compound	space group	case	theory	result
RuOs2Te6	Pbca	(010) surface	r2SCAN+rVV10	surface energy γ 1.26 J m-2
Pt27Cu5	P4/mmm	-	DFT-r2SCAN	modulus of rigidity 79 GPa; Young's modulus 214 GPa
YAuS2	R-3m	-	r2SCAN+rVV10	ρ 5.53 g cm⁻³; ΔE vs. competing phases 72 meV per atom; cohesive energy of the solid 5.02 eV/atom
Ga5V4O16(PO4)·H2O	P1	-	a fit to the RPA's screening (on r2SCAN's bands)	inverse range of the dielectric screening 1.20 Å⁻¹
CdIn15O24	P2/c	-	DFT-r2SCAN	modulus of rigidity 61 GPa; Young's modulus 163 GPa
BBO (001) surface	P21/c	-	r2SCAN+rVV10	surface energy γ 0.86 J m-2
ordered Hg0.25Zn0.75Te	Pmn21	-	DD-RSH-CAM with spin-orbit coupling	offset of the lowest direct gap above the band gap calculated with DD-RSH-CAM 0.00 eV
Mg2CoGa2	I4/mmm	-	DFT-r2SCAN	mean atomic volume 16.3 Å3/atom